compound & system & method & remark & C$_{Q}$(⁷³Ge) [MHz] & local spin population from Voronoi analysis [electrons] \\
\hline
C-type yttrium oxide & Al$_\text{Y}$–Ge$_\text{Y}$ complex, charge 0, spin 1/2, on the Y site with 6 O at a mean 2.28 Å and the Y site with 6 O at a mean 2.28 Å, about C1 symmetry, nucleus: Ge with 3 O at 1.82 to 1.89 Å, part of the defect and with the most spin & r²SCAN on HSE06 geometries & this charge is never the stable one & 20.0 & 0.484 \\